Computed values

## cubic TiTa<sub>2</sub>Nb (F-43m, no. 216)
r2SCAN+SOC results
spin magnetization μ₀M: 0.22 T

## cubic Mn<sub>7</sub>FeO<sub>10</sub>Cl<sub>3</sub> (Fm-3m, no. 225)
r2SCAN+SOC results
spin magnetization μ₀M: 0.78 T

## Co10GeB3 (Fm-3m)
r2SCAN+SOC results
spin magnetization μ₀M: 0.97 T

## tetragonal EuMg<sub>3</sub>SiN<sub>4</sub> (I4<sub>1</sub>/a, no. 88)
r2SCAN+SOC results
spin magnetization μ₀M: 0.73 T

## TiVRhAl (F-43m)
r2SCAN+SOC results
spin magnetization μ₀M: 0.60 T

## Co2VGe (Fm-3m)
r2SCAN+SOC results
spin magnetization μ₀M: 0.75 T

## cubic Ni<sub>7</sub>Al (Fm-3m, no. 225)
r2SCAN+SOC results
spin magnetization μ₀M: 0.55 T

## tetragonal V<sub>4</sub>Mn<sub>5</sub>Fe (P4/mmm, no. 123)
r2SCAN+SOC results
spin magnetization μ₀M: 0.62 T